DFT results

Formula, Space group, Method, Modulus of the Mn atomic spin moment with SO coupling [Bohr magnetons], net spin magnetisation including spin-orbit coupling [μB per formula unit]
MnAgLiI4, No. 82, r2SCAN+U+rVV10, 4.53, 5.00